Simulation summary

Within transition-state theory on PBEsol with r²SCAN+rVV10's prefactor, an isolated Rh adatom at the B-type step (triangular microfacet) on Ir(111) (remark: the same calculation in r2SCAN+rVV10 missed its lab check on barriers) is found to have a per-path rate constant for hopping along the foot of the step at 25 °C of 0.27 s⁻¹, a per-path rate constant for hopping along the foot of the step at 100 °C of 93 s⁻¹, a per-path rate constant for hopping along the foot of the step at 250 °C of 74000 s⁻¹ and a per-path rate constant for hopping along the foot of the step at 400 °C of 3e+06 s⁻¹.
Within transition-state theory on r²SCAN+rVV10, an isolated Rh adatom at the B-type step (triangular microfacet) on Ag(111) (remark: this method missed its lab check on barriers; the adatom is metastable, as it's lower once it enters or rearranges the surface) is found to have a per-path rate constant for hopping along the foot of the step at 25 °C of 90000 s⁻¹, a per-path rate constant for hopping along the foot of the step at 100 °C of 2.7e+06 s⁻¹, a per-path rate constant for hopping along the foot of the step at 250 °C of 1.3e+08 s⁻¹ and a per-path rate constant for hopping along the foot of the step at 400 °C of 1.2e+09 s⁻¹.
an isolated Ag adatom at the A-type step (square microfacet) of Ru(0001) was studied in transition-state theory on RPBE with PBEsol's prefactor (remark: the same calculation in r2SCAN+rVV10 missed its lab check on barriers), where its per-path rate constant for hopping along the foot of the step at 25 °C equals 4.3e+08 s⁻¹, its per-path rate constant for hopping along the foot of the step at 100 °C equals 2.5e+09 s⁻¹, its per-path rate constant for hopping along the foot of the step at 250 °C equals 1.9e+10 s⁻¹ and its per-path rate constant for hopping along the foot of the step at 400 °C equals 5.9e+10 s⁻¹.
Within transition-state theory on PBEsol with r²SCAN+rVV10's prefactor, an isolated Zn adatom at the A-type step (square microfacet) of Au(111) (remark: the same calculation in r2SCAN+rVV10 missed its lab check on barriers) is found to have a per-path rate constant for hopping along the foot of the step at 25 °C of 2700 s⁻¹, a per-path rate constant for hopping along the foot of the step at 100 °C of 190000 s⁻¹, a per-path rate constant for hopping along the foot of the step at 250 °C of 2.5e+07 s⁻¹ and a per-path rate constant for hopping along the foot of the step at 400 °C of 3.8e+08 s⁻¹.
Within transition-state theory on RPBE with PBEsol's prefactor, an isolated Ni adatom at the B-type step (triangular microfacet) on Hf(0001) (remark: the same calculation in r2SCAN+rVV10 missed its lab check on barriers; the program warned about an electronic state) is found to have a per-path rate constant for hopping along the foot of the step at 25 °C of 1.4e+10 s⁻¹ and a per-path rate constant for hopping along the foot of the step at 100 °C of 3.7e+10 s⁻¹.
an isolated Al adatom at an Zn-alloyed B-type step edge on Al(111) (Zn in alternate edge sites) was studied in transition-state theory on RPBE with r²SCAN+rVV10's prefactor (remark: the same calculation in r2SCAN+rVV10 missed its lab check on barriers; the adatom is metastable, as it's lower once it enters or rearranges the surface; the added element's arrangement is assumed), where its per-path rate constant for hopping along the foot of the step at 25 °C equals 1.2e+07 s⁻¹, its per-path rate constant for hopping along the foot of the step at 100 °C equals 1.5e+08 s⁻¹, its per-path rate constant for hopping along the foot of the step at 250 °C equals 2.7e+09 s⁻¹ and its per-path rate constant for hopping along the foot of the step at 400 °C equals 1.3e+10 s⁻¹.